Simulation summary

A Bi atom (bonded to 3 Cl) of gaseous bismuth trichloride (BiCl3) (free molecule) was studied in all-electron r2SCAN ΔSCF on r2SCAN+rVV10 geometries (remark: its lab check passed, but lacked some of these elements), where its core-level Bi 4f7/2 binding-energy shift (relative to Bi bonded to 3 C in gaseous BiMe3) equals 3.29 eV.